Calculated properties

| crystal | symmetry | case | experiment | functional | remark | static dielectric constant κ |
|---|---|---|---|---|---|---|
| BaAgSi2P3 | P21/m | on the lattice of BaCuSi2P3 | - | PBEsol | doubtful | 17 |
| Be3Zn3S4Te2 | P3m1 | - | - | PBEsol | - | 9 |
| Al8P3As4Sb | Pm | - | - | PBEsol | doubtful | 12 |
| CaPbCl4 | P4/mmm | - | - | PBEsol | - | 17 |
| Sr2AuP | Fm-3m | - | - | PBEsol | doubtful: two programs disagree under PBEsol | 43 |
| Cs2InScS4 | P-3m1 | - | - | PBEsol | - | 14 |
| Ge3N4 | I-43d | - | Ge3N4 (phase not stated): static permittivity = 6.5 (film) | PBEsol | - | 12 |
| CaSiF6 | R-3 | - | - | r2SCAN+D3(BJ)-ATM | - | 5 |